Simulation summary

crystal  symmetry  case  functional  remark  result
BaSi$_{2}$ (barium silicide)  Pnma  Mo-on-Si substitution (Mo$_{Si}$) (site 1 of 3), 1 in 16  PBEsol+SOC  doubtful  net spin moment of the cell 1.974 μB
thortveitite (Sc2Si2O7)  C2/m  Ta substituting for Sc, 1 in 6  r²SCAN  -  net spin moment of the cell 2 μB
antifluorite Na2Se  Fm-3m  As substituting for Se, 1 in 8  r²SCAN  -  net spin moment of the cell 1.001 μB; largest spin moment on one atom 0.340 μB
RhK$_{2}$CsO$_{2}$  I4/mmm  neutral vacant K site (Va$_{K}$), 30-atom cell  PBEsol  -  net spin moment of the cell 9 μB; largest spin moment on one atom 0.978 μB
Sn$_{2}$Pb$_{3}$MgSe$_{6}$  P3m1  neutral Pb-on-Se antisite defect (Pb$_{Se}$) (site 6 of 6), 36-atom cell  MS1  doubtful  net spin moment of the cell 0.390 μB; largest spin moment on one atom 0.058 μB
BaLaNO  Pmc21  neutral N interstitial, 32-atom cell  MS0  -  net spin moment of the cell 1 μB; largest spin moment on one atom 0.250 μB
NbTl$_{3}$S$_{4}$  I-43m  Hg-on-Tl substitution (Hg$_{Tl}$), 8.33% Hg  r²SCAN  -  net spin moment of the cell 1 μB; largest spin moment on one atom 0.335 μB
scheelite calcium wolframate  -  Ru-on-Ca substitution (Ru$_{Ca}$), 1 in 8  PBEsol  -  net spin moment of the cell 4 μB; largest spin moment on one atom 2.982 μB
Ga$_{4}$Se$_{3}$S  Pmn2$_{1}$  neutral vacant Ga site (Va$_{Ga}$) (site 1 of 4), 32-atom cell  r2SCAN+rVV10  doubtful  net spin moment of the cell 0.217 μB; largest spin moment on one atom 0.023 μB
RbO4Br  Pnma  neutral Br vacancy, 48-atom cell  r²SCAN  doubtful: the cell isn't fully relaxed  net spin moment of the cell 3 μB; largest spin moment on one atom 0.559 μB
ZnNi$_{4}$O$_{8}$  R-3m  Co-on-Ni substitution (Co$_{Ni}$) (site 1 of 2), 1 in 8  HSE06  not the ground state  net spin moment of the cell 3 μB; largest spin moment on one atom 1.731 μB
Al$_{2}$Te$_{2}$ClI  Cm  Ti-on-Al substitution (Ti$_{Al}$) (next to 1 Cl), 1 in 12  rVV10  -  net spin moment of the cell 1 μB; largest spin moment on one atom 0.779 μB
CaSrBa$_{2}$S$_{4}$  P2/m  As-on-S substitution (As$_{S}$) (next to 3 Ba, 1 Ca and 2 Sr), 1 in 16  PBEsol  -  net spin moment of the cell 1 μB; largest spin moment on one atom 0.527 μB
Mg3Cd2ZnS6  P3m1  Al substituting for Zn, 1 in 4  DD-RSH-CAM  doubtful  net spin moment of the cell 0.000 μB; largest spin moment on one atom 0.000 μB
ilmenite-type zinc tin trioxide  -  Co-on-Zn substitution (Co$_{Zn}$), 1 in 8  PBEsol  -  net spin moment of the cell 3.074 μB; largest spin moment on one atom 2.559 μB
ZnHg$_{3}$SeTe$_{3}$  R3m  Sb-on-Te substitution (Sb$_{Te}$) (next to 4 Hg), 1 in 12  PBEsol+D3(BJ)  doubtful: the moment doesn't fit the electron count, so bands are partly filled on this k-mesh  net spin moment of the cell 0.617 μB; largest spin moment on one atom 0.153 μB
delafossite copper indium oxide  -  Gd-on-In substitution (Gd$_{In}$), 1 in 7  SCAN+rVV10  -  net spin moment of the cell 7 μB; largest spin moment on one atom 6.827 μB
BaCaMnTe3  Cmcm  As substituting for Te (6-fold site), 1 in 18  r2SCAN+rVV10  not the ground state  net spin moment of the cell 29 μB; largest spin moment on one atom 4.438 μB
Ni2Zn3Ge  Fd-3m  Fe substituting for Ni, 1 in 8  PBEsol  doubtful  net spin moment of the cell 1.746 μB
CrLi$_{2}$O$_{2}$F  P-3m1  Hg-on-Li substitution (Hg$_{Li}$), 1 in 8  r²SCAN  not the ground state  net spin moment of the cell 13 μB; largest spin moment on one atom 2.615 μB
B20 iron monosilicide  -  Ir-on-Fe substitution (Ir$_{Fe}$), 1 in 16  r²SCAN  doubtful: the moment doesn't fit the electron count, so bands are partly filled on this k-mesh  net spin moment of the cell 15.31 μB; largest spin moment on one atom 1.703 μB
ZrSnBr$_{6}$  C2/m  In-on-Sn substitution (In$_{Sn}$), 1 in 4  rVV10  -  net spin moment of the cell 0.994 μB; largest spin moment on one atom 0.274 μB
LuVO$_{4}$ (lutetium vanadate)  C2/c  Ru-on-Lu substitution (Ru$_{Lu}$), 1 in 4  TM  -  net spin moment of the cell 1 μB; largest spin moment on one atom 0.798 μB
GdTaO$_{4}$ (gadolinium orthotantalate)  P2/c  Mo-on-Ta substitution (Mo$_{Ta}$), 25% Mo  PBEsol  -  net spin moment of the cell 29 μB; largest spin moment on one atom 6.883 μB